First-principles data

## freestanding (111)-oriented film of R3-phase HfO$_{2}$ (5 cation layers thick), indexed using lattice constants 5.1 × 5.1 × 5.1 Å, uncoated, each face named for its polarity prior to relaxation
r²SCAN+rVV10 results
remark: not checked against measurements; the film left that phase as it relaxed, and what it became depends on the search
spacing between cation layers 1 and 2 (counted from the polarization's positive face): 2.973 Å
spacing between cation layers 2 and 3 (counted from the polarization's positive face): 2.985 Å
spacing between cation layers 3 and 4 (counted from the polarization's positive face): 2.986 Å
spacing between cation layers 4 and 5 (counted from the polarization's positive face): 2.973 Å

## substrate-free Hf$_{0.5}$Zr$_{0.5}$O$_{2}$ film with a thickness of 5 cation layers, cut parallel to the (111) plane of the polar Pca21 crystal, polar along c, Hf and Zr ordered in alternate layers, after adsorption of 3 H$_{2}$O on each face of the 45 Å² cell
r²SCAN+rVV10 results
remark: not checked against measurements
spacing between cation layers 1 and 2 (counted from the polarization's positive face): 2.984 Å
spacing between cation layers 2 and 3 (counted from the polarization's positive face): 2.968 Å
spacing between cation layers 3 and 4 (counted from the polarization's positive face): 2.964 Å
spacing between cation layers 4 and 5 (counted from the polarization's positive face): 2.956 Å